{"compound": "the reaction CCCC* → CCC* + C* on Si-terminated tetragonal MoSi2(112)", "method": "harmonic transition-state theory on optB88-vdW//rev-vdW-DF2", "remark": "the same calculation in rev-vdW-DF2 missed its lab check on barriers; the surface itself rearranges", "log10 of the backward rate constant in s⁻¹ (300 °C, per site at unit coverages)": 0.8}
{"compound": "the reaction SiH4* + Br* → SiH3* + HBr* on Mo(110) precovered with 6.2 Br per nm²", "system": "1.12 nm² cell", "method": "harmonic transition-state theory on optB88-vdW//rev-vdW-DF2", "remark": "the same calculation in rev-vdW-DF2 missed its lab check on clean surfaces' barriers; an adsorbed state may be short-lived; the barrier may be too high, as the path starts above the reactants' lowest state; only an estimate, as no saddle converged; further bonds break past the saddle", "log10 of the backward rate constant in s⁻¹ (300 °C, per site at unit coverages)": 6.3}
{"compound": "the reaction SiHF2* → SiF2* + H* on Ru(0001)", "method": "harmonic transition-state theory on RPBE//rev-vdW-DF2", "log10 of the backward rate constant in s⁻¹ (300 °C, per site at unit coverages)": 12.5}
{"compound": "the reaction SiBr2I* → SiBr2* + I* on Si-terminated C49-TiSi2(021) (axes a < c < b)", "method": "harmonic transition-state theory on RPBE//rev-vdW-DF2", "remark": "a lower path, on which other bonds change too, may exist; the barrier may be far too high, as the path may not begin at the reactant's lowest pose", "log10 of the backward rate constant in s⁻¹ (300 °C, per site at unit coverages)": 3.1}
{"compound": "dissociation of MoO₂(NH₃)Br* into MoO₂Br* and NH₃* on Mo/N-terminated β-Mo₂N(001)", "method": "harmonic transition-state theory on r²SCAN+rVV10//rev-vdW-DF2", "remark": "the same calculation in rev-vdW-DF2 missed its lab check on barriers; the program warned about an electronic state", "log10 of the backward rate constant in s⁻¹ (300 °C, per site at unit coverages)": 5.8}
{"compound": "the reaction CuI* + Al* → AlI* + Cu* on Al-terminated θ-CuAl2(001)", "method": "harmonic transition-state theory on r²SCAN+rVV10//rev-vdW-DF2", "remark": "the same calculation in rev-vdW-DF2 missed its lab check on barriers; the surface itself rearranges; the saddle is only one stage's, and another may be higher; DFT didn't follow the whole path", "log10 of the backward rate constant in s⁻¹ (300 °C, per site at unit coverages)": 13.1}
{"compound": "Ti(C₂H₅)(CH₃)Cl₂* + H* → Ti(CH₃)Cl₂* + C₂H₆* over the Al-terminated γ-TiAl (110) surface", "method": "harmonic transition-state theory on RPBE//rev-vdW-DF2", "remark": "may include the slab's own magnetism; a much lower path may exist", "log10 of the backward rate constant in s⁻¹ (300 °C, per site at unit coverages)": -2.3}
{"compound": "SiH₂OC(CH₃)(CHC(CH₃)(O))* → SiH₂* + acac* on Ir(111)", "system": "acac: acetylacetonate", "method": "harmonic transition-state theory on optB88-vdW//rev-vdW-DF2", "remark": "the same calculation in rev-vdW-DF2 missed its lab check on barriers; only an estimate, as no saddle converged; further bonds break past the saddle", "log10 of the backward rate constant in s⁻¹ (300 °C, per site at unit coverages)": 13.0}
{"compound": "the reaction TiBr2* + H* → TiBr* + HBr* on Al-terminated Al3Ti(110)", "method": "harmonic transition-state theory on RPBE//rev-vdW-DF2", "remark": "the program warned about an electronic state", "log10 of the backward rate constant in s⁻¹ (300 °C, per site at unit coverages)": 10.4}
{"compound": "*CH₃CH → *CH₂CH + *H on t-WSi₂(112) (tetragonal phase, Si-terminated)", "method": "harmonic transition-state theory on r²SCAN+rVV10//rev-vdW-DF2", "remark": "the same calculation in rev-vdW-DF2 missed its lab check on barriers", "log10 of the backward rate constant in s⁻¹ (300 °C, per site at unit coverages)": 2.9}
{"compound": "splitting of surface-bound SiCl₂OC(CH₃)(CHC(CH₃)(O)) into acac* and SiCl₂* on the Ni/Si-terminated (111) facet of NiSi", "system": "acac: acetylacetonate", "method": "harmonic transition-state theory on RPBE//rev-vdW-DF2", "log10 of the backward rate constant in s⁻¹ (300 °C, per site at unit coverages)": 3.2}
{"compound": "surface reaction NH₂(a) → NH(a) + H(a) on Rh(111) at a pre-existing NH coverage of 7.9 nm⁻²", "system": "surface cell area 1.01 nm²", "method": "harmonic transition-state theory on optB88-vdW//rev-vdW-DF2", "remark": "the same calculation in rev-vdW-DF2 missed its lab check on clean surfaces' barriers; the barrier may be too high, as the path starts above the reactants' lowest state", "log10 of the backward rate constant in s⁻¹ (300 °C, per site at unit coverages)": 6.2}
{"compound": "*Al(CH₃)₂ + *TaI₅ → *Al(CH₃)₂I + *TaI₄ on Al-terminated Al₃Ta(110)", "method": "harmonic transition-state theory on RPBE//rev-vdW-DF2", "remark": "further bonds break past the saddle", "log10 of the backward rate constant in s⁻¹ (300 °C, per site at unit coverages)": -1.0}
{"compound": "reaction Al(CH3CH(CH2)CH3)2(EtCp)* → Al(CH3CH(CH2)CH3)2* + (EtCp)* on Al/Co-terminated CoAl(110)", "method": "harmonic transition-state theory on RPBE//rev-vdW-DF2", "log10 of the backward rate constant in s⁻¹ (300 °C, per site at unit coverages)": 7.2, "log10 of the reaction probability per collision from the gas (300 °C)": -6.1}
{"compound": "the reaction SiHI3* → SiHI2* + I* on Co/Si-terminated CoSi(100)", "method": "harmonic transition-state theory on r²SCAN+rVV10//rev-vdW-DF2", "remark": "the same calculation in rev-vdW-DF2 missed its lab check on barriers; the barrier may be too low, as DFT didn't follow the whole path; it probably has a faster way to split; the slab's lower magnetic state isn't used", "log10 of the backward rate constant in s⁻¹ (300 °C, per site at unit coverages)": 3.3, "log10 of the reaction probability per collision from the gas (300 °C)": 0.0}